{"formula": "LaYSc2O6", "sg": "#121", "case": "(110)-plane biaxial strain: +0.5%", "xc": "GGA-PBEsol", "computed Eg [eV]": 3.2}
{"formula": "PbZnTe2", "sg": "#156", "xc": "GGA-PBE", "volume per atom [Å³ per atom]": 37}
{"formula": "Zn3SSe2", "sg": "I-4m2", "xc": "GGA-PBE", "volume per atom [Å³ per atom]": 23}
{"formula": "SnGeS2", "sg": "#31", "case": "+1.5% shear deformation between [001] and [010]", "xc": "LDA", "computed direct band gap [eV]": 1.053}
{"formula": "magnesium metagermanate (MgGeO3)", "sg": "#148", "case": "using the MgTiO3 cell parameters", "xc": "rigid-ion Morse (force field)", "GH [GPa]": 69.32, "Young's modulus (Voigt–Reuss–Hill average) [GPa]": 177.3, "second-order elastic constant C11 [GPa]": 299.1, "second-order elastic constant C12 [GPa]": 107.1, "second-order elastic constant C13 [GPa]": 45.16, "second-order elastic constant C33 [GPa]": 231.8}
{"formula": "h-boron nitride", "case": "(0001)-plane biaxial strain: -1.5%", "xc": "LDA", "remark": "doubtful", "directional harmonic mean hole mass ⟨1/mh*⟩⁻¹ [m0]": 0.875}
{"formula": "SnSi3O8", "sg": "Immm", "xc": "MACE-MPA-0 (machine-learned potential)", "GH [GPa]": 150.3, "Young's modulus (Voigt–Reuss–Hill average) [GPa]": 375.1, "VRH Poisson's ratio": 0.248, "polycrystalline longitudinal sound velocity [km/s]": 9.495, "vt (polycrystal) [km/s]": 5.496, "Debye temperature derived from elastic moduli [K]": 866.6}
{"formula": "Ag3PO3", "sg": "#161", "xc": "HSE06@PBE", "computed Eg [eV]": 2.3}
{"formula": "vacancy-ordered double perovskite cesium tellurium chloride", "sg": "#225", "case": "(001)-plane biaxial strain: +2%", "xc": "GGA-PBEsol", "strain energy [meV atom⁻¹]": 1.305, "average in-plane stress (σxx + σyy)/2 (tensile > 0) [GPa]": 0.315}
{"formula": "titanium diboride (TiB2)", "sg": "#191", "case": "using the HfB2 cell parameters", "xc": "PBEsol+SOC", "density of states N(E) averaged over approximately EF ± 0.2 eV [states/eV per atom]": 0.150, "average vF [10⁵ m/s]": 4.298}
{"formula": "NbWMo3", "sg": "Fmm2", "case": "+2% biaxial strain in the (001) plane", "xc": "revPBE", "density of states N(E) averaged over approximately EF ± 0.2 eV [states/eV per atom]": 0.533, "average in-plane stress (σxx + σyy)/2 (tensile > 0) [GPa]": 7.168}
{"formula": "CdPb2Te3", "sg": "#164", "xc": "GGA-PBE", "enthalpy of formation [eV atom⁻¹]": -0.4}